| crystal | symmetry | system | functional | remark | result |
|---|---|---|---|---|---|
| acetylacetone (enol) adsorbed on bare monoclinic HfO2(-111) | - | non-dissociative adsorption, θ = 0.76 nm⁻² | HSE06-D3//r²SCAN+rVV10 | at best metastable, as a reacted form is lower in r2SCAN+rVV10 | adsorption energy (negative if bound) -2.23 eV |
| Hf2Pt3 | I4/mmm | r2SCAN structure | LAK + Boltzmann transport with a constant relaxation time | the same calculation in r2SCAN missed its lab check on Hall coefficients for a constant mean free path; the lattice has imaginary phonons at 295 K in one or more functionals; a component's sign depends on the scattering that is assumed | ordinary weak-field Hall coefficient at 295 K (negative if electron-like) (field along a) 0.769 ×10⁻¹⁰ m³/C; ordinary weak-field Hall coefficient at 295 K (negative if electron-like) (field along c) 0.100 ×10⁻¹⁰ m³/C; ordinary weak-field Hall coefficient at 295 K (negative if electron-like) (averaged over directions) 0.546 ×10⁻¹⁰ m³/C |
| cubic AlPt | P213 | self-supporting film (orientation (110), thickness 0.69 nm), atomic layers: 12, termination: Al on Al/Pt (both surfaces), as-cut outer layer spacing: 0.65 Å, temperature: 300 K, current direction: [1-10] | PBEsol + non-self-consistent spin-orbit coupling on rescaled r²SCAN geometries | not checked against measurements | ballistic conductance per width (Fermi level shifted by -0.2 eV) 4.64 G₀/nm; ballistic conductance per width (Fermi level shifted by -0.1 eV) 4.29 G₀/nm; ballistic conductance per width (Fermi level shifted by +0.1 eV) 4.53 G₀/nm; ballistic conductance per width (Fermi level shifted by +0.2 eV) 4.22 G₀/nm |
| gaseous Ni(CO)2(py)⁻ | - | doublet, anion of: dicarbonyl(pyridine)nickel | ωB97X-D3(BJ) | - | zero-point energy 2.806 eV |